Computed values

## PtTmOS2Cl (space group P-3m1)
DFT-HSE06 results
remark: 4f levels left out
computed Eg (direct): 1.82 eV

## NbHS2 (space group P6_3/mmc)
DFT-HSE06 results
computed Eg (direct): 2.77 eV

## TiZnCs2Se4 (space group I-4)
r2SCAN+rVV10 results
computed Eg (direct): 1.99 eV

## cesium hexafluorotitanate(IV) (space group P-3m1)
DFT-HSE06 results
computed Eg (direct): 7.21 eV

## Ba(SeH)2 (space group P212121)
DFT-HSE06 results
computed Eg (direct): 4.15 eV

## Zn2GaSbN4 (space group Pna21)
DFT-r2SCAN results
computed Eg (direct): 1.05 eV

## CuCs2HCl6 (space group I4/mmm)
r2SCANh results
computed Eg (direct): 1.74 eV
mass per unit volume: 3.28 g/cc

## GaNH2F2 (space group C222_1)
HSE06+D3 results
computed Eg (direct): 5.86 eV
mass per unit volume: 4.20 g/cc
decomposition energy ΔEd (compound minus competing phases): 44 meV per atom